Simulation summary

VPt3Zn2 [No. 123] was studied in LDA, where its DOS within ~0.2 eV of EF equals 0.519 states/eV per atom.